{"formula": "tetragonal K2NaNbO4", "sg": "I-4, tetragonal", "xc": "GGA-PBEsol", "bulk modulus B0 [GPa]": 32}
{"formula": "orthorhombic Nb5Pd", "sg": "Cmmm, orthorhombic", "xc": "PET-OMat-S (machine-learned potential)", "bulk modulus B0 [GPa]": 178}
{"formula": "tetragonal Mg3Sc4Cu", "sg": "P4/mmm, tetragonal", "xc": "SevenNet-0 (machine-learned potential)", "remark": "doubtful: it relaxed to a cell whose proportions differ from the given one's by over 8%", "bulk modulus B0 [GPa]": 61}
{"formula": "orthorhombic Fe3PtPd2", "sg": "Cmmm, orthorhombic", "xc": "MACE-MPA-0 (machine-learned potential)", "bulk modulus B0 [GPa]": 180}